Computed values

CInSSc [P2/m, no. 10], +1% uniaxial strain along [001]; HSE06; mean density of states in a window of roughly ±0.2 eV centred on EF: 0.077 states/eV per atom
Zr2MnIr2CoAl2 [P-4m2]; PBEsol (remark: doubtful); volume per atom: 14.7 A^3/atom